I_i migration in AlNi [Pm-3m] (resting state: I_Al + kicked-out Al) was studied in PBEsol on rescaled r²SCAN geometries (remark: not checked against measurements; the lowest interstitial has a host atom off its site, which may take a high barrier to reach; the small cell strains the interstitial, raising its energy; the small cell strains the saddle, raising its energy; reaching this path from the most stable site may cost more), where its 3D migration energy barrier Em without zero-point correction equals 0.63 eV and its 3D diffusion barrier with r2SCAN zero-point correction equals 0.62 eV.
Within RPBE on rescaled r²SCAN geometries, F migration by the interstitial mechanism in Re [P63/mmc] (remark: not checked against measurements; reaching this path from the most stable site may cost more) is found to have a 3D migration energy barrier Em without zero-point correction of 1.40 eV and a 3D diffusion barrier with r2SCAN zero-point correction of 1.36 eV.
B_i migration in CNb [Fm-3m] was studied in r2SCAN (remark: not checked against measurements), where its 3D migration energy barrier Em without zero-point correction equals 1.23 eV and its ZPE-corrected migration barrier for 3D diffusion equals 1.22 eV.